Computed values

[GW (G0W0@PBEsol)] rhombohedral RbLaS2 (rubidium lanthanum sulfide) [No. 166]: calculated direct gap E_g,dir = 3.999 eV
[GGA-PBEsol] LiNbO3-type ZnGeO3, -0.8% biaxial strain in the (11-20) plane: 50th-percentile optical transition energy = 9.010 eV, energy relative to the unstrained structure = 1.573 meV atom⁻¹, half-trace of the in-plane stress tensor (compression negative) = -3.105 GPa
[HSE] monoclinic Ca2AgBiS4 (calcium silver bismuth sulfide) [No. 10], on the lattice of Ca2AgBiSe4: calculated E_gap = 2.0 eV
[r²SCAN-L] monoclinic intermetallic Mg2ZnAl [No. 11], P21/m order with 100% unlike pairs: DOS within ~0.4 eV of E_F = 0.327 states/eV per atom
[HSE] Li7Ga [P-1]: DOS within ~0.2 eV of E_F = 0.285 states/eV per atom, isotropic shear modulus μ (Hill approximation) = 10.65 GPa, Young's modulus (Voigt–Reuss–Hill average) = 27.02 GPa, ν_H = 0.268, longitudinal sound speed in the polycrystalline material = 4.935 km s⁻¹, transverse sound velocity v_t of the polycrystalline aggregate = 2.778 km s⁻¹
[OFR2] IrRhSi2 [P21/m]: volume per atom = 14 Å3/atom
[OFR2] tetragonal intermetallic TiCr5Ga2 [No. 115]: E_f = -0.1 eV/atom
[r²SCAN] orthorhombic SrRuSe3 (strontium ruthenium selenide) [No. 62]: Debye temperature Θ_D from the average sound velocity = 216.0 K